Calculated properties

* Ca2CoReO6 (space group P21/c): r2SCAN+U density 6.06 g/cm³, energy above competing phases -12 meV/atom